DFT-r2SCAN run on zinc(II) selenide, N–vacancy complex (NSe–VSe), q = -1 finished: QTAIM charge of a single Zn atom 1.6 Å away from the defect centre = 0.88 e, average net Bader charge of 2 zinc atoms at a distance of 2.8 Å from the defect centre = 0.92 e, average net Bader charge of 2 zinc atoms at a distance of 2.9 Å from the defect centre = 0.57 e, average net Bader charge of 2 selenium atoms at a distance of 3.2 Å from the defect centre = -0.82 e, QTAIM charge of a single Zn atom 3.7 Å away from the defect centre = 0.53 e, QTAIM charge of a single Zn atom 3.9 Å away from the defect centre = 0.90 e